First-principles data

crystal; symmetry; method; result
SiTeI; C2/m, #12; r2SCAN+rVV10; "calculated min. direct gap 1.41 eV; calculated band gap including spin-orbit coupling 1.35 eV"
TlC4O2F2; P-1, #2; r2SCAN meta-GGA; "elastic modulus c45 1.8 GPa; elastic modulus c46 -1.9 GPa; elastic modulus c56 -2.0 GPa"
Cd3O2Cl2; P2_1/c, #14; r2SCAN meta-GGA; electron effective mass 0.25 mₑ
Ca2TaWO6; R3, #146; r2SCAN+U; "in-plane (ab) hole effective mass 2.2 mₑ; effective mass of holes in the c direction 37 mₑ"